reduced-density amorphous InGaZnO4 (ρ = 4.75 g cm⁻³), Zn atom (bonded to 4 O at 1.88 to 2.03 Å), undefected host, quenched structure no. 6 / LAK on r2SCAN geometries (remark: such values missed their lab check; a learned potential made the glass; the sign means little, as η is near 1) / quadrupole coupling C_Q of ⁶⁷Zn: -17.4 MHz